Simulation summary

Mg5CdO6 in C2/m, no. 12 / r2SCAN + spin-orbit coupling / hole-band spin splitting 0.00 meV / VB spin-splitting coefficient α 0.00 eV Å / conduction-electron spin splitting 0.00 meV / CB spin-splitting coefficient α 0.00 eV Å
Fe4Zn5 in I4/mmm, no. 139 / DFT (r2SCAN) / plasma frequency 6.35 eV / r.m.s. Fermi speed 7.04 ×10⁵ m/s / bulk resistivity × electron mean free path 10.4 ×10⁻¹⁶ Ω m² / plasma frequency along the direction where it is lowest 6.25 eV / largest principal plasma frequency 6.53 eV / best-axis ρλ 7.94 ×10⁻¹⁶ Ω m²
La5GaBi2 in Pbam, no. 55 / r2SCAN+rVV10 / magnetic moment per atom 0.38 μB per atom
Ni2FeGe in P4/mmm, no. 123 / hybrid DFT (HSE06) / calculated energy band gap 0.00 eV
TiNi4Ir in C2/m / DFT (r2SCAN) / electric field gradient (EFG) Vzz at titanium nuclei -1.56 ×10²¹ V/m² / η of the EFG at Ti 0.44 / size of the Ti NMR quadrupolar coupling CQ 9.30 MHz / max. NQR freq. (Ti) 1.95 MHz
C10H16B2N2O2 in C2/c, no. 15 / r2SCAN+rVV10 / E(VB) − E(VB−1) 0.00 eV
Pd13Ga5 in C2/m, no. 12 / DFT (r2SCAN) / plasma frequency 3.62 eV / r.m.s. Fermi speed 5.66 ×10⁵ m/s / bulk resistivity × electron mean free path 22.4 ×10⁻¹⁶ Ω m² / plasma frequency along the direction where it is lowest 2.96 eV / largest principal plasma frequency 4.09 eV / best-axis ρλ 18.2 ×10⁻¹⁶ Ω m²
Pd3ScO6 in Cmmm, no. 65 / DFT (r2SCAN) / average interband ε₂ between 800 and 2500 nm 4.3
Cs2TlBr5 in Pnma, no. 62 / r2SCAN+rVV10 shifted to the HSE06 gap / refractive index along the a axis at 589 nm 2.03 / index of refraction for b-polarized light (589 nm) 2.15 / index of refraction for c-polarized light (589 nm) 2.06
YAuBi2 in I4/mmm, no. 139 / r2SCAN+rVV10 / D(EF) with spin-orbit interaction 0.38 per eV per atom
Zn4MnTe5 in P3m1, no. 156 / r2SCAN+rVV10 / magnitude of the Mn spin magnetic moment with spin-orbit coupling 4.30 μB
K3PrTm2Se6 in C2/m, no. 12 / r2SCAN+rVV10 / effective electron mass in the a direction 0.47 m_0 / effective electron mass in the b direction 0.47 m_0 / conduction-band effective mass normal to the (001) plane 0.72 m_0
HgI2Cl in P1, no. 1 / r2SCAN+rVV10 shifted to the HSE06 gap / refractive index in the long-wavelength limit 2.31 / high-frequency dielectric constant ε∞ 5.34 / refractive index at a wavelength of 589 nm 2.53 / optical birefringence (λ → ∞) 0.807 / double refraction for 589 nm light 1.129 / direct absorption edge (α = 1 μm⁻¹) 2.80 eV
Nb5Ru6Zn in Cmmm, 99Ru Mössbauer spectrum / DFT (r2SCAN) / mean isomer shift δ with respect to metallic ruthenium -0.07 mm/s
K2CoSe2 in Ibam / r2SCAN+rVV10 / electron effective mass m* 14.00 m_0
CaAg2(SeO3)2 in C2/m, no. 12 / r2SCAN + spin-orbit coupling / hole-band spin splitting 0.00 meV / VB spin-splitting coefficient α 0.00 eV Å / conduction-electron spin splitting 0.00 meV / CB spin-splitting coefficient α 0.00 eV Å
Sc5IrAg4 in P4/mmm, no. 123 / DFT (r2SCAN) / ratio of absorption cross-section to particle volume for a small sphere suspended in water at wavelengths of 400 to 700 nm 26 μm²/μm³ / ratio of absorption cross-section to particle volume for a small sphere suspended in water at wavelengths of 700 to 1350 nm 9.7 μm²/μm³
In4AsP3 in P-43m / r2SCAN+rVV10 / electron effective mass m* 0.07 m_0
SrPt4Ga2Al in R-3m / DFT (r2SCAN) / ratio of absorption cross-section to particle volume for a small sphere suspended in water at wavelengths of 400 to 700 nm 24 μm²/μm³ / ratio of absorption cross-section to particle volume for a small sphere suspended in water at wavelengths of 700 to 1350 nm 4.1 μm²/μm³
RbGeTaS5 in P-1, no. 2 / r2SCAN+rVV10 / ratio of bulk modulus to shear modulus 1.65 / longitudinal acoustic velocity 3.22 km/s / S-wave velocity VS 1.87 km/s / average acoustic velocity 2.07 km/s / Debye temperature 212 K / glass limit of κ_lat 0.46 W/(m·K)
SnGe2Se3 in P3m1, no. 156 / r2SCAN+rVV10 / mean Bader atomic volume of tin 23.8 Å^3 / mean Bader atomic volume of germanium 19.0 Å^3 / mean Bader atomic volume of selenium 28.0 Å^3
Mg2Pd5ZnSi2 in P4/mbm / DFT (r2SCAN) / ΔEf -0.60 eV atom⁻¹
Ba3SrS4 in Cmmm, no. 65 / r2SCAN+rVV10 / electron density-of-states effective mass 0.80 m_0 / effective DOS Nc (T = 300 K) 1.8e+19 per cm³ / ΔE to next CB 0.03 eV / effective hole mass 0.89 m_0 / density-of-states mass md* for holes 2.7 m_0 / 300 K effective density of valence-band states NV 1.1e+20 per cm³
La2MgNbO6 in R-3, no. 148 / r2SCAN shifted to the HSE06 gap / calculated absorption onset energy minus bandgap 0.13 eV / direct absorption edge (α = 10 μm⁻¹) 2.06 eV / direct absorption coefficient at 589 nm 23 per μm / photovoltaic efficiency limit of a 0.5 μm film from direct optical transitions 16.1 %
RbMgBr3 in P63/mmc, no. 194 / r2SCAN+rVV10 shifted to the HSE06 gap / refractive index in the long-wavelength limit 1.76 / high-frequency dielectric constant ε∞ 3.09 / refractive index at a wavelength of 589 nm 1.79 / optical birefringence (λ → ∞) 0.004 / double refraction for 589 nm light 0.004 / constringence 38
Y5Si4 in P21/c / DFT (r2SCAN) / electronic density of states at the Fermi level N(EF) 0.60 per eV per atom
Y2PSe in I41/amd, no. 141 / DFT (r2SCAN) / volume per atom 23.4 Å3/atom
LiCuAu2 in P4/mmm, no. 123 / DFT (r2SCAN) / ΔEf -0.32 eV atom⁻¹
TaW5 in Cmmm, no. 65 / DFT (r2SCAN) / G 142 GPa / Young's modulus 367 GPa / lateral contraction ratio ν 0.30 / ρ_calc 18.8 g/cm³ / hydrostatic bulk modulus 300 GPa / universal anisotropy factor AU 0.05
Y6IrCu2 in Immm / DFT (r2SCAN) / unscreened intraband plasma energy 1.94 eV / lowest bare plasma energy over all polarisations 1.56 eV / lowest volume plasmon energy Ep 12.27 eV / −ε1/ε2 at 633 nm 0.07 / solar absorptance of an opaque sample 44 % / visible light transmittance of a 10 nm film 24 %
NaCaOF in P4/mmm / r2SCAN shifted to the HSE06 gap / refractive index in the long-wavelength limit 1.61 / high-frequency dielectric constant ε∞ 2.58 / refractive index at a wavelength of 589 nm 1.63 / optical birefringence (λ → ∞) 0.083 / double refraction for 589 nm light 0.089 / constringence 46
Sr2Ca2In2N in I41/amd, no. 141 / DFT (r2SCAN) / In 5s PDOS per atom integrated over occupied states 1.5 / DOS-weighted average of E − EF over occupied In 5s states -5.13 eV / In 5p PDOS per atom integrated over occupied states 3.0 / DOS-weighted average of E − EF over occupied In 5p states -1.12 eV / N 2p PDOS per atom integrated over occupied states 4.9 / DOS-weighted average of E − EF over occupied N 2p states -2.12 eV